DFT results

We ran r2SCAN on a (0001) slab of HfTiN [P3m1, no. 156] and found that its surface energy is 2.27 J m⁻². We ran r2SCAN on a (10-11) slab of titanium monosulphide [P-6m2, no. 187] and found that its surface energy is 1.57 J m⁻². When the (010) surface of Mg2NiNb2O8 [C2/c] is calculated with r2SCAN, the surface energy is 1.17 J m⁻². When a (11-20) slab of CaCdGe [P-62m, no. 189] is calculated with r2SCAN, the surface energy is 0.97 J m⁻². When a (101) slab of HfTiSb [Pnma, no. 62] is calculated with r2SCAN, the surface energy is 1.52 J m⁻². When the (111) surface of Hf2NbAl [Cmcm] is calculated with r2SCAN, the surface energy is 2.20 J m⁻². We ran PBEsol on a (11-20) slab of Ni2GaAl2 [P-3m1, no. 164] (nonmagnetic calculation) and found that its surface energy is 1.76 J m⁻². When a (11-28) slab of Ba3SbBO3 [P63/mmc, no. 194] is calculated with r2SCAN+rVV10, the surface energy is 0.78 J m⁻². When a (210) slab of Co2GeAs [P21/c, no. 14] (nonmagnetic calculation) is calculated with r2SCAN, the surface energy is 1.59 J m⁻². We ran r2SCAN+rVV10 on a (20-1) slab of InTe5 [Cm, no. 8] and found that its surface energy is 0.33 J m⁻². When a (101) slab of Ag2CdSnSeS3 [Pc, no. 7] is calculated with r2SCAN+rVV10, the surface energy is 0.47 J m⁻². We ran r2SCAN on a (013) slab of NiIr3Si2 [P21/m, no. 11] (nonmagnetic calculation) and found that its surface energy is 2.07 J m⁻². We ran r2SCAN+rVV10 on a (041) slab of LaI2Br [Cmcm, no. 63] and found that its surface energy is 0.16 J m⁻². We ran r2SCAN+rVV10 on a (100) slab of silicon(IV) selenide [I-42d, no. 122] and found that its surface energy is 0.81 J m⁻². We ran r2SCAN on a (210) slab of Nb4NiSi [P4/mcc, no. 124] (nonmagnetic calculation) and found that its surface energy is 2.80 J m⁻². When a (102) slab of CuZn2InSe4 [I-42m, no. 121] is calculated with r2SCAN, the surface energy is 0.44 J m⁻². We ran r2SCAN on a (100) slab of Fe3Se4S2 [Pm, no. 6] (nonmagnetic calculation) (remark: may be polar) and found that its surface energy is 0.93 J m⁻². We ran r2SCAN+rVV10 on a (-211) slab of Na13Cd2 [P-1, no. 2] and found that its surface energy is 0.30 J m⁻². We ran r2SCAN on the (11-20) surface of wurtzite MgSe [P63mc] and found that its surface energy is 0.51 J m⁻². We ran r2SCAN+rVV10 on the (011) surface of Sr4TiN4 [P-1] and found that its surface energy is 1.05 J m⁻². When a (106) slab of TiTa6W5 [Amm2, no. 38] is calculated with r2SCAN, the surface energy is 2.87 J m⁻². We ran r2SCAN+U on a (100) slab of KNiSbO4 [C2, no. 5] (different surface termination) and found that its surface energy is 0.46 J m⁻². We ran r2SCAN+rVV10 on a (111) slab of YSc3O6 [Ia-3, no. 206] and found that its surface energy is 1.25 J m⁻². We ran r2SCAN on the (101) surface of SrCu5Al7 [Imm2] and found that its surface energy is 1.25 J m⁻². When a (001) slab of CsFe2As2 [I4/mmm, no. 139] is calculated with r2SCAN (remark: may be polar), the surface energy is 0.74 J m⁻². We ran r2SCAN on the (01-15) surface of Li2Cd2O3 [R-3m] and found that its surface energy is 0.71 J m⁻². When a (011) slab of cesium trifluoromethanolate [P21/c, no. 14] is calculated with r2SCAN+rVV10, the surface energy is 0.23 J m⁻². We ran r2SCAN on a (101) slab of LuZnAsO [P4/nmm, no. 129] and found that its surface energy is 0.95 J m⁻². When a (112) slab of AgMnInTe3 [Cm, no. 8] is calculated with r2SCAN, the surface energy is 0.32 J m⁻². We ran r2SCAN on a (114) slab of BeZnGe2As4 [I-4, no. 82] (remark: may be polar) and found that its surface energy is 0.90 J m⁻². We ran r2SCAN on a (10-11) slab of MgZn2P2 [P-3m1, no. 164] and found that its surface energy is 0.56 J m⁻². We ran r2SCAN+rVV10 on the (131) surface of Zr2Se3 [C2/m] and found that its surface energy is 0.72 J m⁻².